DFT results

Calculations on B3AlNAs2P in #38 with r²SCAN yield an incompressibility of 149 GPa.
Calculations on CoNi2 in #71 with MACE-MPA-0 (machine-learned potential) yield an incompressibility of 221 GPa.
Calculations on HfTiN in C2/m with GGA-PBEsol yield an incompressibility of 184 GPa.
Calculations on Sr4Sb2O in #107 with MACE-MPA-0 (machine-learned potential) (remark: doubtful) yield an incompressibility of 41 GPa.
Calculations on Au3AgZn4 in #166 with GGA-PBEsol yield an incompressibility of 135 GPa.
With GGA-PBEsol, we obtain for ordered GaP0.4Sb0.6 in #44 an incompressibility of 62 GPa.
Calculations on Co3CuAl in #10 with EAM (force field) yield an incompressibility of 121 GPa.
Calculations on La3Y2ScO6 in C2/m with MACE-MPA-0 (machine-learned potential) yield an incompressibility of 97 GPa.
With PET-OMat-S+D3(BJ) (machine-learned potential), we obtain for SrCuBiSe3 in #11 an incompressibility of 46 GPa.
With SevenNet-l3i5+D3(BJ) (machine-learned potential), we obtain for BaSr2Si3O9 in #160 an incompressibility of 134 GPa.
With SevenNet-0 (machine-learned potential), we obtain for YCo2P2 in #129 an incompressibility of 162 GPa.
Calculations on Cs3Rb2CuBiSb in #160 with HSE yield an incompressibility of 13 GPa.